Calculations on Al2AsSb (P-4m2) with PET-OMAD-S (machine-learned potential) yield a ΔHf of -0.25 eV per atom.
With MS1, we obtain for CsYIn2Br3Cl3 (P1) a ΔHf of -1.62 eV per atom.
With r2SCAN, we obtain for La8SeO3 (Cm) a ΔHf of -1.68 eV per atom.
Calculations on TaNi4Al5 (P4/mmm) with r2SCAN yield a ΔHf of -0.61 eV per atom.
With WC, we obtain for BiInSb2Te6 (Imm2) a ΔHf of -0.11 eV per atom.
With HSE06, we obtain for Ru2GeZn (P4/mmm) a ΔHf of -0.22 eV per atom.
With PBEsol, we obtain for TaV3Nb2Ru2 (Fmmm) a ΔHf of -0.20 eV per atom.
With vdW-DF-C09, we obtain for SrH4O2Cl2 (C2/m) a ΔHf of -1.69 eV per atom. Measurements on SrH4O2Cl2 (C2/c) find a formation enthalpy of -1438 kJ/mol (298 K).
With TM, we obtain for CaSc2HfO6 (R-3) a ΔHf of -3.47 eV per atom.
Calculations on PdAuAgIn2 (P3m1) with MACE-MPA-0 (machine-learned potential) yield a ΔHf of -0.22 eV per atom.
Calculations on VWCu2 (Cmmm) with PBEsol yield a ΔHf of 0.23 eV per atom.
Calculations on Lu3GaSiGe3O14 (C2/m) with PBEsol yield a ΔHf of -2.57 eV per atom.
Calculations on MgZn4HgO6 (C2) with PBEsol yield a ΔHf of -1.35 eV per atom.
Calculations on BaCuInSn (R3m) with HSE06 (remark: doubtful: it includes the strain energy of another functional's geometry) yield a ΔHf of -0.37 eV per atom.
With RPA@r2SCAN, we obtain for WAuNi2 (I-4m2) a ΔHf of 0.22 eV per atom.
With PBEsol+SOC, we obtain for Be2SiGeP3Sb (P1) a ΔHf of -0.19 eV per atom.
With HSE06, we obtain for Mg2AuIn (P4/mmm) (remark: doubtful: it includes the strain energy of another functional's geometry) a ΔHf of -0.31 eV per atom.
With PBEsol, we obtain for Sb2GaN2As (P3m1) a ΔHf of 0.35 eV per atom.
Calculations on MgTlSb (P4/nmm) with LDA yield a ΔHf of -0.23 eV per atom.
Calculations on Sc2HfCu2 (P-3m1) with LDA yield a ΔHf of -0.02 eV per atom.
With PBEsol, we obtain for KRhSe2 (P-3m1) a ΔHf of -0.73 eV per atom.
Calculations on PbHg3SeTe3 (R3m) with PET-OMat-S (machine-learned potential) yield a ΔHf of -0.17 eV per atom.
Calculations on W7Ir (Pm-3) with PET-MAD-S 1.6 (machine-learned potential) yield a ΔHf of -0.01 eV per atom.
Calculations on Mg5PdIn (P4/mmm) with PET-OMat-S (machine-learned potential) yield a ΔHf of -0.27 eV per atom.